Simulation summary

compound & space group & case & method & remark & isotropic component of the ⁹¹Zr hyperfine tensor [MHz] \\
\hline
HfZrO₄ & #7 & Y-La pair (Y_Hf–La_Zr), polar orthorhombic phase, Hf and Zr in alternate (001) planes, charge -1, spin 1/2, about C1 symmetry, nucleus: Zr with 7 O at 2.03 to 2.31 Å, 2.13 Å from the atom with the most spin & PBEsol on HSE06 geometries & this charge is never the stable one; the isotropic part is numerically unsure by about 3 MHz; the isotropic part lacks core polarization & 11.2 \\
baddeleyite (ZrO₂) & - & substitutional Ir on the Zr site (Ir_Zr), charge -2, spin 1/2, about C1 symmetry, nucleus: Zr with 7 O at 2.03 to 2.29 Å, 3.81 Å from the atom with the most spin & r2SCAN on HSE06 geometries & hardly checked against measurements for such a metal; this charge is never the stable one; the isotropic part is numerically unsure by about 3 MHz; the isotropic part lacks core polarization; in a test radical the isotropic part was over 25% off the all-electron value & 4.24 \\
polar orthorhombic HfO₂ & #29 & Zr-C pair (Zr_Hf–C_O), charge -1, spin 1/2, on the O site with 4 Hf at a mean 2.18 Å, about C1 symmetry, nucleus: Zr with 6 O at 2.05 to 2.29 Å and 1 C at 2.19 Å, part of the defect, 2.19 Å from the atom with the most spin & PBEsol on HSE06 geometries & this charge is never the stable one; the isotropic part is numerically unsure by about 3 MHz; the electron may be partly the host's own; the isotropic part lacks core polarization & -32.5 \\
low quartz (SiO₂) & - & Zr-Hf pair (Zr_Si–Hf_Si), charge +1, spin 1/2, about C1 symmetry, nucleus: Zr with 6 O at 1.90 to 2.82 Å, part of the defect, 2.19 Å from the atom with the most spin & DD-PBE0 on HSE06 geometries & the isotropic part is numerically unsure by about 3 MHz; the isotropic part lacks core polarization & 18.2 \\
hexagonal La₂O₃ & #164 & O-Zr pair (Oᵢ–Zr_La), charge +2, spin 1/2, about C1 symmetry, nucleus: Zr with 6 O at 2.05 to 2.33 Å, part of the defect, 2.33 Å from the atom with the most spin & r2SCAN on HSE06 geometries & the isotropic part is numerically unsure by about 3 MHz; the isotropic part lacks core polarization; in a test radical the isotropic part was over 25% off the all-electron value & 8.54 \\
ZrSiO4 & I41/amd & F on O's site next to a vacancy of O, charge 0, spin 1/2, about Cs symmetry, nucleus: Zr with 7 O at 2.10 to 2.29 Å, 3.01 Å from the atom with the most spin & PBEsol on HSE06 geometries & hardly checked against measurements for such a metal; this charge is never the stable one; much of the isotropic part may be the PAW potential's error; the isotropic part is numerically unsure by about 3 MHz; the orbital term is left out, and may be large; the isotropic part lacks core polarization & -17.9 \\
AlN & - & Zr-B pair (Zr_Al–B_Al), charge 0, spin 1/2, about C1 symmetry, nucleus: Zr with 5 N at 2.08 to 2.77 Å, part of the defect and with the most spin & PBEsol on HSE06 geometries & hardly checked against measurements for such a metal; much of the isotropic part may be the PAW potential's error; the isotropic part is numerically unsure by about 3 MHz; the orbital term is left out, and may be large; the isotropic part lacks core polarization & 34.9 \\